{"formula": "clean (110) facet of W", "case": "reaction C6H18NSi2* → CH2* + C5H16NSi2* at a full inhibitor layer of hexamethyldisilazane (bound by SiMe3(NHSiMe3) → Si2C6H18N* + ½ H2; 2.0 per nm²), 1.48 nm² surface unit cell", "xc": "optB88-vdW//r2SCAN+rVV10", "remark": "r2SCAN+rVV10 missed its lab check on layers' densities and losses; some of the layer's molecules broke further as it was packed; the products may lie far above their lowest places", "reaction energy to the adsorbed products [eV]": 0.01}
{"formula": "clean (0001) facet of Ru", "case": "reaction Ru(acac)2(CO)2 → Ru(acac)2(CO)* + CO* (Ru(acac)2(CO)2 = bis(acetylacetonato)dicarbonylruthenium) at a full inhibitor layer of bis(dimethylamino)dimethylsilane (bound by SiMe2(NMe2)2 → SiC6H17N2* + ½ H2; 1.9 per nm²), less one molecule per cell,, 1.57 nm² surface unit cell", "xc": "rev-vdW-DF2//r2SCAN+rVV10", "remark": "not checked against measurements", "ETS − E(separated reactants) [eV]": -1.93, "reaction barrier from the adsorbed state [eV]": 0.11, "transition-state destabilization by the inhibitor (positive if raised), inhibited minus uninhibited surface at their respective best sites [eV]": 1.06, "reaction energy with the products still adsorbed, referenced to the separated reactants [eV]": -2.52}
{"formula": "aminated monoclinic HfO2(001), with 3.8 bridging NH2 and 3.8 bridging OH per nm²", "case": "tricarbonyl(trimethylenemethane)ruthenium adsorbed, 1.06 nm² cell, gas at 10 Pa", "xc": "transition-state theory on ωB97M-V//r2SCAN+rVV10", "remark": "not checked against measurements; a lower, reacted state exists; the slab has a lower form", "log10 of the equilibrium fractional coverage of the molecular (non-dissociated) precursor state at 250 °C, ignoring its reactions": -7.0}
{"formula": "clean TiN(100)", "case": "reaction [C4H9S]* + LaCp3 → C5H5* + [C4H9S]La(C5H5)2 (LaCp3 = tris(cyclopentadienyl)lanthanum) at a full inhibitor layer of butanethiol (bound by BuSH → C4H9S* + ½ H2; 5.6 per nm²), less one molecule per cell,, 1.78 nm² surface unit cell, gas-phase pressure of 10 Pa", "xc": "transition-state theory on optB88-vdW//r2SCAN+rVV10", "remark": "not checked against measurements; from a constrained structure, not a true saddle; in the adsorbed product the ligand only bridges to the surface; other bonds change too; the reference layer relaxed to a lower form; the separated products may be too high; the top may be a constrained point on the way into the layer; with estimated vibrations", "log10(r_net / s⁻¹) per site at 150 °C, competing reactions neglected": -11.4, "log10(r_net / s⁻¹) per site at 250 °C, competing reactions neglected": -9.3, "log10(r_net / s⁻¹) per site at 350 °C, competing reactions neglected": -7.9}
{"formula": "non-crystalline SiO2 with 4.1 surface OH groups per square nanometer", "case": "reaction C8H11O2Si* + H2O → C8H12O3Si + H* at a full inhibitor layer of trimethoxy(phenyl)silane (bound by SiPh(OMe)3 + H* → SiC8H11O2* + CH4O; 2.1 per nm²), 1.45 nm² surface unit cell", "xc": "r2SCAN+rVV10", "remark": "one patch of a glass that a learned potential made; the slab has a lower form", "H-O distance of the bond formed in the reaction, in the product geometry [Å]": 0.97}
{"formula": "bare Mo(110)", "case": "reaction Hf(MeCp)2Me2 → Hf(MeCp)2Me* + Me* (Hf(MeCp)2Me2 = dimethylbis(methylcyclopentadienyl)hafnium), 1.12 nm² cell, gas at 10 Pa", "xc": "transition-state theory on rev-vdW-DF2//r2SCAN+rVV10", "remark": "this method missed its lab check on sticking probabilities; from a constrained structure, not a true saddle; the adsorbed molecule has a nearly broken bond; with estimated vibrations", "log10 k_fwd (k_fwd in s⁻¹, adsorbed reactant) at 250 °C": 4.9}
{"formula": "bare Cu(111)", "case": "reaction [C8H17S]* + Ru(tmm)(CO)3 → [C8H17S]Ru(tmm)(CO)2* + CO (Ru(tmm)(CO)3 = tricarbonyl(trimethylenemethane)ruthenium) at a full inhibitor layer of 1-octanethiol (bound by OctSH → C8H17S* + ½ H2; 6.1 per nm²), less one molecule per cell,, 1.48 nm² cell, gas at 10 Pa", "xc": "transition-state theory on rev-vdW-DF2//r2SCAN+rVV10", "remark": "not checked against measurements; a structure isn't fully relaxed; from a constrained structure, not a true saddle; other bonds change too; the final products' energy is unknown; with estimated vibrations", "log10(r_net / s⁻¹) per site at 150 °C, competing reactions neglected": -36.7, "log10(r_net / s⁻¹) per site at 250 °C, competing reactions neglected": -29.9, "log10(r_net / s⁻¹) per site at 350 °C, competing reactions neglected": -25.2}
{"formula": "Si0.5Ge0.5(100), with OH on each dimer's Si and H on its Ge, on alternate sides of the row", "case": "reaction Ru(tmm)(CO)3 → Ru(tmm)(CO)2* + CO (Ru(tmm)(CO)3 = tricarbonyl(trimethylenemethane)ruthenium) at a full inhibitor layer of (dimethylamino)trimethylsilane (bound by SiMe3(NMe2) + H* → SiC3H9* + C2H7N; 3.3 per nm²), 1.22 nm² cell, gas at 10 Pa", "xc": "transition-state theory on optB88-vdW//r2SCAN+rVV10", "remark": "not checked against measurements; from a constrained structure, not a true saddle; one random arrangement of the alloy; with estimated vibrations", "log10 k_fwd (k_fwd in s⁻¹, adsorbed reactant) at 250 °C": -48.1}
{"formula": "amorphous MoO3 with 4.1 OH per nm² (a model of molybdenum's native oxide)", "case": "reaction Mo(PhEt)2 → C16H19Mo* + H* (by C-H scission; Mo(PhEt)2 = bis(ethylbenzene)molybdenum), 1.46 nm² cell, gas at 10 Pa", "xc": "transition-state theory on HSE06-D3(BJ)//r2SCAN+rVV10", "remark": "r2SCAN+rVV10 missed its lab check on sticking probabilities; a higher saddle may lie on the way; a lower path may exist; one patch of a glass that a learned potential made; with estimated vibrations", "log10 k_fwd (k_fwd in s⁻¹, adsorbed reactant) at 250 °C": -10.2}
{"formula": "β-Si3N4(0001) terminated with 6.0 Cl/nm² and 6.0 NH/nm²", "case": "reaction N-H* + HfCp(NMe2)3 → N-Hf(C5H5)(NMe2)2* + HNMe2 (HfCp(NMe2)3 = (cyclopentadienyl)tris(dimethylamido)hafnium), 1.50 nm² surface unit cell, gas-phase pressure of 10 Pa", "xc": "transition-state theory on HSE06-D3(BJ)//r2SCAN+rVV10", "remark": "r2SCAN+rVV10 missed its lab check on sticking probabilities; a higher saddle may lie on the way; an unconfirmed saddle; an upper limit; with estimated vibrations", "log10 k_fwd (k_fwd in s⁻¹, adsorbed reactant) at 250 °C": -24.1}